CuO₂Sn, 2D form, +1.5% in-plane biaxial strain by PBEsol (remark: doubtful) → density of states within about 0.2 eV of the Fermi level 0.328 states/eV per atom
TiNb2CN2 [P3m1], -1.2% uniaxial strain along [11-20] by PBEsol → density of states within about 0.2 eV of the Fermi level 0.437 states/eV per atom, energy relative to the unstrained cell 1.519 meV/atom, uniaxial stress, positive in tension -3.901 GPa
AlAsNiPt [Pmn2₁, no. 31] by rSCAN → density of states within about 0.2 eV of the Fermi level 0.296 states/eV per atom
WC-type MoN [P-6m2] by r2SCAN+rVV10 → density of states within about 0.2 eV of the Fermi level 0.523 states/eV per atom, mean Fermi velocity 6.564 10⁵ m/s